First-principles data

HLE17 predicts that SiCl3 [R-3] (-2.4% biaxial strain in the (0001) plane) (remark: doubtful) has a hole effective mass (harmonic mean over directions) of 3.561 m₀.

GAM predicts that In4Ga2Sb3As3 [P-4m2] has an atomic volume of 32.5 Å3/atom.